AlSb (space group Cm), (010) surface, 8.0 Å film by HSE06 (remark: doubtful) → average DOS within approximately ±0.2 eV of the Fermi level 0.120 states/eV per atom
Ag₂CuSnTe₄ (space group I4̄2m, No. 121), (100) surface plane, film thickness 12.2 Å by r2SCAN → average DOS within approximately ±0.2 eV of the Fermi level 0.424 states/eV per atom
SrAg2In5, (010) film, about 12 Å thick (on the ordered crystal's own axes), with Pb for the outermost In by HSE06 → average DOS within approximately ±0.2 eV of the Fermi level 0.373 states/eV per atom
Zr3InC (space group C2/m), (100) surface, 9.7 Å film by SG4 → average DOS within approximately ±0.2 eV of the Fermi level 0.837 states/eV per atom
Pd2Sn3 (space group P63/mmc), (0001) surface, 6.5 Å film by r²SCAN+SOC → average DOS within approximately ±0.2 eV of the Fermi level 0.492 states/eV per atom
SrAuAg₂ (space group R3m, No. 160), (112̄0) surface plane, film thickness 4.7 Å by MS0 → average DOS within approximately ±0.2 eV of the Fermi level 0.353 states/eV per atom
Au₂Ag (space group Pnma, No. 62), (100) surface plane, film thickness 8.7 Å by HSE06 (remark: doubtful) → average DOS within approximately ±0.2 eV of the Fermi level 0.242 states/eV per atom
Y₂PdGe (space group P2₁/m, No. 11), (100) surface plane, film thickness 10.8 Å by r2SCAN → average DOS within approximately ±0.2 eV of the Fermi level 0.254 states/eV per atom
NbW₂ (space group P3̄m1, No. 164) by PBEsol → average DOS within approximately ±0.2 eV of the Fermi level 0.432 states/eV per atom
CoAu2Zn5 (space group I4/mmm), (100) surface, 7.9 Å film by PBEsol → average DOS within approximately ±0.2 eV of the Fermi level 0.369 states/eV per atom
ZrAu₂Ga (space group Fm3̄m, No. 225), (110) surface plane, film thickness 4.6 Å by HSE06 → average DOS within approximately ±0.2 eV of the Fermi level 0.567 states/eV per atom
TiMo₃ (space group Cmmm, No. 65), (010) surface plane, film thickness 4.5 Å by LDA (remark: doubtful) → average DOS within approximately ±0.2 eV of the Fermi level 1.303 states/eV per atom
NbWB (space group Cmcm), (100) surface, 6.5 Å film by HSE06 → average DOS within approximately ±0.2 eV of the Fermi level 0.519 states/eV per atom
Co₃PtPd₂, (100) film, ca. 11 Å thick, in the ordered crystal's own setting by r2SCAN → average DOS within approximately ±0.2 eV of the Fermi level 0.877 states/eV per atom, spin polarisation in the vicinity of the Fermi level -68.54 %, largest atomic spin magnetic moment 2.186 μB
Zr₆Ga₂Al, (10-10) film, around 13 Å in thickness, indices relative to the ordered structure's axes, outermost Ga exchanged for Si by HSE06 → average DOS within approximately ±0.2 eV of the Fermi level 0.934 states/eV per atom
δ-Pd₂Al₃, (112̄0) surface plane, film thickness 4.2 Å by r2SCAN → average DOS within approximately ±0.2 eV of the Fermi level 0.589 states/eV per atom
Au₂CuZn₄ (space group R3̄m, No. 166), (0001) surface plane, film thickness 6.8 Å by r²SCAN+SOC (remark: doubtful) → average DOS within approximately ±0.2 eV of the Fermi level 0.273 states/eV per atom
NbRuGe (space group P6̄m2, No. 187) by vdW-DF-cx → average DOS within approximately ±0.2 eV of the Fermi level 0.504 states/eV per atom, mean Fermi velocity ⟨v_F⟩ 5.660 10⁵ m/s
Rb₃O₄F (space group I4/mmm, No. 139), (100) surface plane, film thickness 8.1 Å by PBEsol → average DOS within approximately ±0.2 eV of the Fermi level 1.482 states/eV per atom
MoRh₂Zn (space group P4/mmm, No. 123), (110) surface plane, film thickness 5.9 Å by HSE06 → average DOS within approximately ±0.2 eV of the Fermi level 0.408 states/eV per atom
LaTeSe₂O (space group P4/nmm, No. 129), (100) surface plane, film thickness 8.2 Å by PBEsol → average DOS within approximately ±0.2 eV of the Fermi level 0.310 states/eV per atom
CoAuCu4Sn6 (space group C2/m), (100) surface, 18.7 Å film by HSE06 → average DOS within approximately ±0.2 eV of the Fermi level 0.366 states/eV per atom
SrRh2As2 (space group I4/mmm), (101) surface, 11.4 Å film by PBEsol → average DOS within approximately ±0.2 eV of the Fermi level 0.426 states/eV per atom
NbV5W4 (space group P4/mmm), (110) surface, 8.6 Å film by HSE06 → average DOS within approximately ±0.2 eV of the Fermi level 0.675 states/eV per atom